Simulation summary

Formula	Space group	Method	Volume [Å³ per atom]
ordered Hf0.2Ti0.8Se2	P-3m1	r²SCAN+D4	23.0